Computed values

C<sub>3</sub>H<sub>12</sub>InN (R3m, rhombohedral) by rVV10 -> electron effective mass 1.75 m_e